Compound, Symmetry, Method, Density of states within about 0.2 eV of the Fermi level [states/eV per atom]
silver copper sulfide (Ag2CuS2), P2_1/c, rMS-RPBEl, 0.380